Computed values

## β-ZrF4(100) with one extra ZrF4 unit, reaction Zr(tfac)* + 3 F* → ZrF3(tfac)(g) (tfac = trifluoroacetylacetonate) at the added Zr atom (originally bonded to 6 F), 1.54 nm² supercell
r2SCAN+rVV10 results
remark: not checked against measurements
energy change on desorption of the etch product: 2.63 eV

## anatase TiO2 (I41/amd), Bi on Ti's site, net spin 0 μB at charge +1 and 1 μB at charge 0
HISS results
remark: one charge is never the lowest (negative U); such values missed their lab check
optical ionization energy (vertical) for electron detrapping from charge 0: 2.03 eV

## bare β-Si3N4 (0001) surface, F atom (in F2S; bonded to S; F-S 1.57 Å) of reacted SF6 (split into F2S (on N) and 4 × F (on Si)), adsorbate coverage of 0.67 per nm²
r2SCAN on r2SCAN+rVV10 geometries results
remark: the surface is metastable, as it has a lower form; other products may be lower
atoms-in-molecules (AIM) charge on F in the ground state: -0.69 e
Bader atomic charge q(F) in the core-hole final state, hole charge counted: 0.03 e
Bader electron gain ΔN of the adsorbate in response to core ionization (overestimates the transferred charge): 0.52

## amorphous SiBCN with 8% H (modelled as Si28B24N54C8H10), one NO molecule, at one cell's bottleneck, centred 1.73 Å from the nearest atom of the undisturbed glass, closest contact O to H 2.03 Å
transition-state theory on r2SCAN+rVV10 results
remark: not checked against measurements; the glass is a bond-switching model; the search can miss sites where the gas takes an electron or reacts; may hold only below about 10^4 Pa; for the intact gas, which may also react with the glass; what the saddle joins is unconfirmed; the barrier is only a lower bound for its path; the top is approximate, as no saddle converged; uncertain by an order of magnitude or more; a real film may be far more permeable
decimal logarithm of the permeability P (mol m⁻¹ s⁻¹ Pa⁻¹) of that simulation cell in the dilute-gas limit at 25 °C: -17.9

## homogeneous gas-phase protolytic reaction between MoCl4 and HBr producing MoBrCl3 and HCl
PBE0-D3(BJ)//ωB97X-D3(BJ) results
remark: the same calculation in ωB97M-V missed its lab check on activation energies
activation enthalpy ΔH‡ at 298 K for the triplet pathway from isolated reactants: 45.9 kJ mol⁻¹

## baddeleyite (ZrO2), Ca–Ta defect pair (Ca_Zr–Ta_Zr), charge -2, spin 1/2, about C1 symmetry, nucleus: O with 3 Zr at 2.10 to 2.31 Å and 1 Ta at 2.24 Å, 2.24 Å from the atom with the most spin
PBEsol on HSE06 geometries results
¹⁷O Fermi contact term: 0.75 MHz
electron–nuclear dipolar coupling constant T for ¹⁷O (A∥ = A_iso + 2T): -3.41 MHz
quadrupolar coupling constant χ of oxygen-17: -1.20 MHz
spin-up minus spin-down electron count in the atom's Voronoi cell: 0.038 electrons

## GaN (P63mc), ordered alloy with Si on 1 of 8 Ga sites, wurtzite structure, neutral Ga7SiN8 cell of symmetry P3m1, in tension along [0001], other stresses relaxed
DFT-r2SCAN results
energy relative to the unstrained structure at 12.5% tensile strain: 131.9 meV per atom
energy relative to the unstrained structure at 13.1% tensile strain: 142.1 meV per atom
energy relative to the unstrained structure at 13.8% tensile strain: 151.8 meV per atom
energy relative to the unstrained structure at 15% tensile strain: 170.7 meV per atom

## amorphous InGaO_x (In/Ga = 2/1), O atom (bonded to 3 In and 1 Ga; 2.51 Å from the defect) at interstitial H (charge -1; as a hydroxyl; nearest metals In at 2.4 Å, In at 2.5 Å, In at 2.5 Å, In at 2.6 Å and Ga at 3.0 Å)
DFT-r2SCAN results
remark: such values missed their lab check; a learned potential made the glass; metals trap two of the electrons, and in HSE06 such forms are almost never as stable as charge +1; includes a lasting rearrangement of the glass
¹⁷O C_Q: -2.72 MHz
quadrupolar asymmetry: 0.36

## amorphous In-Ga-Zn oxide (In:Ga:Zn = 3:1:2), Zn atom (bonded to 5 O; 3.92 Å from the defect) at an O vacancy (charge +2; the missing O was bonded to 2 In and 1 Zn; nearest metals Zn at 2.2 Å, In at 2.6 Å, In at 2.6 Å, Zn at 2.9 Å and In at 3.1 Å)
DFT-r2SCAN results
remark: such values missed their lab check; a learned potential made the glass
⁶⁷Zn quadrupole coupling constant (C_Q): 16.2 MHz
quadrupolar asymmetry: 0.63

## reaction Ru(acac)3* → Ru(CH3C(O)CHC(CH2)O)(acac)2* + H* on Ru(0001) predosed with 23.9 B per nm², 1.59 nm² cell, acac: acetylacetonate
rev-vdW-DF2 results
remark: the surface itself rearranges; the layer rearranges into a lower form than its reference; the search may have missed a lower arrangement of the layer
length of the breaking C-H bond in the transition state: 1.80 Å
imaginary frequency of the transition state (magnitude, rigid slab): 586 cm^-1
net Bader charge of the adsorbate at the transition state: -0.96 e
zero-point energy correction to the forward activation energy: -0.17 eV

## PH3 adsorbed on fluorinated wurtzite ZnO(0001), with 5.6 bridging F per nm², intact molecule, surface coverage 0.92 nm^-2
r2SCAN+rVV10 results
remark: the slab has an unscreened polarization field; a bond of the surface opens
length of the shortest adsorbate-to-surface P-Zn bond: 2.38 Å
largest change in P-H bond length on adsorption: -0.015 Å

## zinc blende Si0.5Ge0.5, P–O defect pair (P_Ge–O_i), ordered alloy, charge state 0, S = 1/2, approximately Cs symmetry
r2SCAN on HSE06 geometries results
remark: this charge is never the stable one; probably depends on the cell's size; sensitive to the k-mesh
total germanium spin population: 0.25 electrons
total oxygen spin population: 0.03 electrons
total phosphorus spin population: 0.11 electrons
total silicon spin population: 0.61 electrons

## freestanding anatase (I41/amd) TiO2 (101) slab with 6 cation layers, (2×1) surface supercell, unpassivated, 2 Sm_Ti + 1 V_O per 39 Å², dopants in the top cation layer
LDA on r2SCAN+rVV10 geometries results
remark: the same calculation in r2SCAN+rVV10 missed its lab check
E_seg, energy with the dopants at the segregated site minus that with them at the film center: -0.401 eV per Sm

## amorphous GaZnO_x (Ga/Zn = 1/1), H atom (neighbours Ga at 1.61 Å (which has 3 O), Zn at 1.82 Å (3 O); nearest O at 2.80 and 2.80 Å) at an O vacancy holding two H (charge 0; as two H on metals; the missing O was bonded to 1 Ga and 2 Zn; nearest metals Ga at 1.8 Å, Zn at 2.0 Å, Zn at 2.1 Å, Zn at 2.8 Å and Zn at 3.7 Å)
HSE06 on r2SCAN geometries results
remark: such values missed their lab check, which had only other elements; a learned potential made the glass
²H quadrupole coupling constant C_Q: 0.083 MHz
quadrupolar asymmetry: 0.21

## ordered ZnSe0.25S0.75 (#215), Ir-for-Zn substitution, ordered alloy
r2SCAN with HSE06 band edges results
highest stable charge q: 2 e

## •Ga≡As3 defect near the Al2O3/In0.5Ga0.5As(110) interface, 1.2 Å into the In0.5Ga0.5As from interface 1, the upper (110) face of In0.5Ga0.5As against Al2O3, total charge 0, reaction: Ga• + H2 → Ga-H + H
r2SCAN + harmonic transition-state theory results
remark: one path at one site in one model; the released atom ends up bonded, not free; only H's modes are counted; no tunnelling; not checked against measurements
forward H/D kinetic isotope effect at 125 °C: 4.4
forward H/D kinetic isotope effect at 400 °C: 2.8